PuAm6O12 (R-3) / r²SCAN / Pu–O nearest-neighbor distance: 2.18 angstrom / Am–O nearest-neighbor distance: 2.26 angstrom
MnGaAlSe4 (I-4) / r2SCAN+rVV10 / absolute value of eQV_zz/h at the gallium nucleus: 2.21 MHz / Ga NQR frequency ν_NQR (highest line): 1.11 MHz / Vzz at the Al nucleus: 0.35 ×10²¹ V/m² / aluminum electric field gradient (EFG) asymmetry parameter: 0.00 / absolute value of eQV_zz/h at the aluminum nucleus: 1.23 MHz / Al NQR frequency ν_NQR (highest line): 0.370 MHz
LaFe3Ga2 (P6/mmm) / r²SCAN / Ga 4s orbital occupancy per atom: 1.2 / occupied Ga 4s band center relative to the Fermi level: -6.94 eV / Ga 4p orbital occupancy per atom: 2.4 / occupied Ga 4p band center relative to the Fermi level: -3.15 eV
Fr2PdC2 (P-3m1) / r²SCAN / electron DOS mass mde: 0.98 m_e / conduction band effective density of states Nc at room temperature: 2.4e+19 cm⁻³ / gap to the next-higher conduction band: 0.00 eV / valence-band hole effective mass: 0.77 m_e / valence-band density-of-states effective mass: 5.5 m_e / effective density of states at the valence band edge at room temperature: 3.3e+20 cm⁻³